DFT results

CsLaSnF6 (P321, no. 150)
functional: vdW-DF-cx
mean electron effective mass: 3.03 electron masses

ZrHf2Se3S3 (Cm, no. 8)
functional: rMS-RPBEl
remark: doubtful
mean electron effective mass: 0.56 electron masses

Zn2Cd2STe3 (Cmm2, no. 35)
functional: mTASK
mean electron effective mass: 0.16 electron masses

K4ZnCdPbSn (Cm)
functional: r²SCAN
remark: doubtful: the gap is so narrow that the bands may be inverted
mean electron effective mass: 0.50 electron masses